First-principles data

According to r2SCAN, an O atom (neighbours Zn at 1.99 Å (which has 4 O), In at 2.14 Å (4 O), In at 2.16 Å (4 O), In at 2.38 Å (6 O); 2.74 Å from the defect) at an O vacancy (charge +1; the missing O was bonded to 2 In and 2 Zn; nearest metals In at 2.2 Å, Zn at 2.4 Å, In at 2.5 Å, Zn at 2.6 Å and Ga at 3.7 Å) in reduced-density amorphous InGaZnO4 (ρ = 5.24 g cm⁻³) (remark: a learned potential made the glass; this form is never the stable one in HSE06) has an atomic s spin population ρ_s in the PAW sphere of 0.007 electrons and a n_p↑ − n_p↓ within the atomic PAW sphere of 0.043 electrons.